Compound & Symmetry & Case & Functional & Result \\
\hline
Y3FeAl3Sn2(10-10) surface & P-62m & film thickness 12.4 Å & DFT-r2SCAN & average nearest-neighbor distance 2.725 angstrom; distance between the top and bottom atomic planes of the slab 10.81 angstrom; min. internuclear distance 2.574 angstrom \\
Zr3Fe2Ir(110) surface & P4/mmm & film thickness 4.5 Å & DFT-r2SCAN & average nearest-neighbor distance 2.570 angstrom; distance between the top and bottom atomic planes of the slab 2.546 angstrom; min. internuclear distance 2.542 angstrom \\
Mg4AuZn3 & R-3m & (10-10) surface, 5.3 Å film & DFT-r2SCAN & average nearest-neighbor distance 2.750 angstrom; distance between the top and bottom atomic planes of the slab 3.985 angstrom; min. internuclear distance 2.707 angstrom \\
Ba2AuSb & - & (110) thin film, slab thickness of about 12 Å, indexed in the ordered cell, Sb atoms nearest the surface replaced with P & DFT-PBEsol & average nearest-neighbor distance 3.282 angstrom; distance between the outermost atomic planes 8.329 angstrom; distance from a substituted site to the nearest host atom in the film 3.203 angstrom \\
Zr3Pd2In & P4/mmm & (110) surface, 4.4 Å film & DFT-r2SCAN & average nearest-neighbor distance 2.765 angstrom; distance between the top and bottom atomic planes of the slab 2.487 angstrom; min. internuclear distance 2.663 angstrom \\
InAl2P2Sb & I-4m2 & (100) surface, 8.2 Å film & DFT-HSE06 & average nearest-neighbor distance 2.441 angstrom; distance between the top and bottom atomic planes of the slab 6.762 angstrom; min. internuclear distance 2.333 angstrom \\
Ta4Cr & - & (100) thin film, slab thickness ca. 7 Å, Miller indices {210} in the underlying cubic lattice, Nb substitution at the outermost Ta positions & DFT-PBEsol & average nearest-neighbor distance 2.612 angstrom; distance between the outermost atomic planes 6.218 angstrom; distance from a substituted site to the nearest host atom in the film 2.666 angstrom \\
Hf2NiSi2(100) surface & P4/mbm & film thickness 6.1 Å & DFT-r2SCAN & average nearest-neighbor distance 2.482 angstrom; distance between the top and bottom atomic planes of the slab 5.212 angstrom; min. internuclear distance 2.279 angstrom \\